First-principles data

crystal; case; method; remark; result
HfCp(NMe2)3 adsorbed on Si(100)-(2×1), with one NH2 and one H on each dimer, and every NH2 on the same side of the row; associative (non-dissociative) adsorption at 0.85 nm⁻²; r2SCAN+rVV10; -; "smallest H-acceptor separation among surface-donated N-H···N hydrogen bonds 2.24 Å; largest change in hafnium-carbon bond length on adsorption -0.041 Å; largest change in hafnium-nitrogen bond length on adsorption 0.016 Å; largest change in carbon-nitrogen bond length on adsorption 0.011 Å"
SiMe3(NMe2) adsorbed on α-cristobalite SiO2(101) with 4.9 NH2 per nm²; associative (non-dissociative) adsorption at 0.61 nm⁻²; r2SCAN+rVV10; the surface is metastable, as it has a lower form; smallest H-acceptor separation among surface-donated N-H···N hydrogen bonds 2.04 Å